Computed values

Task: estimate the r2SCAN result for Ag4Zn5Ga2 [C2/m].
Answer: mean net atomic charge of Ag from Bader analysis -0.19 e, mean net atomic charge of Zn from Bader analysis 0.18 e and mean net atomic charge of Ga from Bader analysis -0.07 e